Crystal; Symmetry; Theory; Net magnetic moment [μB per atom]
Sr3Mn3BiP3; Fmmm; r2SCAN; 0.00
orthorhombic FeCrI2F2; Pmna, no. 53; r²SCAN+U; 0.00
rhombohedral Ta2Re3O15; R-3m, no. 166; PBE; 0.00
orthorhombic WRh; Pmma, no. 51; r2SCAN; 0.00
monoclinic P2TeO7; P2_1, no. 4; r2SCAN; 0.00
orthorhombic Rb2CuVS4; F222, no. 22; r²SCAN+rVV10; 0.00
trigonal IrTeBr; P3m1, no. 156; r²SCAN+rVV10; 0.00
MgSiN2; Pmc21; HSE06; 0.00